Computed values

Crystal & Symmetry & System & Method & Result \\
\hline
F$_{6}$HgPt & R-3 & +1.6% strain along [0001], no Poisson relaxation & HSE06 & computed smallest direct gap 3.615 eV; energy relative to the unstrained cell 0.247 meV/atom; uniaxial stress, positive in tension 0.803 GPa \\
Al$_{2}$O$_{6}$PbZr & P4/mmm & - & PBEsol & formation energy -2.56 eV/atom \\
AgCu$_{5}$Ta$_{2}$Ti$_{2}$ & P4mm & - & PBEsol & volume 14.3 Å³/atom \\
C$_{6}$Ge$_{2}$Si$_{3}$Sn & P1 & - & r2SCAN+rVV10+SOC & computed band gap 0.49 eV \\